crystal, symmetry, method, calculated band gap [eV]
TiSi2O6, C2/c, DFT-HSE06, 5.23